α-BeSO4 by r²SCAN → highest phonon frequency ω_max 1270 cm⁻¹, zone-center wavenumber ν_LO of the highest longitudinal mode 1270 cm⁻¹, phonon band center 600 cm⁻¹, Debye temp. (from avg. phonon frequency) 1151 K, largest phonon DOS gap 236 cm⁻¹, zero-point energy 111.6 meV atom⁻¹